isolated slab with 5 metal-atom layers built from bulk ferroelectric Pca21 Hf0.5Zr0.5O2 in the (111) orientation, polar axis c, Hf and Zr in alternate planes, with 3 H2O taken up on each face per 45 Å² cell by r²SCAN+rVV10 (remark: not checked against measurements) → mean bond length of O bound to 3 cations (at the polarization's negative face) 2.12 Å, mean Bader charge of O bound to 3 cations (at the polarization's negative face) -1.32 e, mean bond length of O bound to 4 cations (at the polarization's negative face) 2.18 Å, mean Bader charge of O bound to 4 cations (at the polarization's negative face) -1.35 e, mean bond length of OH bound to 1 cation (at the polarization's negative face) 2.09 Å, mean Bader charge of OH bound to 1 cation (at the polarization's negative face) -0.68 e
isolated slab with 3 metal-atom layers built from bulk ferroelectric Pca21 HfO2 in the (111) orientation, polar axis c, with 4 H2O taken up on each face per 45 Å² cell by r²SCAN+rVV10 (remark: not checked against measurements) → mean bond length of O bound to 3 cations (at the polarization's positive face) 2.10 Å, mean Bader charge of O bound to 3 cations (at the polarization's positive face) -1.32 e, mean bond length of O bound to 4 cations (at the polarization's positive face) 2.19 Å, mean Bader charge of O bound to 4 cations (at the polarization's positive face) -1.34 e, mean bond length of OH bound to 1 cation (at the polarization's positive face) 2.13 Å, mean Bader charge of OH bound to 1 cation (at the polarization's positive face) -0.71 e